DFT results

a-InGaZnO$_4$ (cooling rate 3 K/ps), O atom (of a hydroxyl; neighbours In at 2.19 Å (which has 6 O), In at 2.20 Å (5 O), In at 2.29 Å (5 O); H at 0.997 Å; 1.0 Å from the defect) at interstitial H (charge +1; as a hydroxyl; nearest metals In at 2.5 Å, In at 2.7 Å, In at 2.7 Å, Zn at 2.7 Å and Ga at 2.7 Å) by r2SCAN with half a core hole (remark: such values missed their lab check; a learned potential made the glass) -> shift of the onset of the O K-edge absorption (relative to the same atom without the defect) 2.23 eV, shift of the centroid of the O K-edge absorption (relative to the same atom without the defect) 1.36 eV